First-principles data

gaseous LaMe2(OH), name: hydroxodimethyllanthanum | CCSD(T)//ωB97X-D3(BJ) (remark: not checked against measurements) | VIE: 8.05 eV | adiabatic ionisation energy: 7.13 eV | vertical electron affinity: 0.59 eV | adiabatic electron affinity: 0.66 eV | vertical detachment energy (VDE) of the anion: 0.71 eV
I41/amd TiO<sub>2</sub> (anatase) as a freestanding (101) slab 4 cation layers thick, 2×1 in-plane cell, uptake of 4 H<sub>2</sub>O per face per 39 Å² | r2SCAN+rVV10 (remark: not checked against measurements) | surface stress along the 7.55 Å cell edge (tensile positive): 0.53 N/m | transverse surface stress (90° to the 7.55 Å cell axis, tensile > 0): 0.36 N/m | shear surface stress abs(f<sub>12</sub>) (axis 1 along the 7.55 Å lattice vector): 0.09 N/m